Calculated properties

| Compound | Symmetry | System | Theory | Lowest zone-center optical phonon frequency (negative if imaginary) [cm-1] |
|---|---|---|---|---|
| hcp Ru | No. 194 | +2% (0001) biaxial strain, out-of-plane dimension fixed | LDA | 202.9 |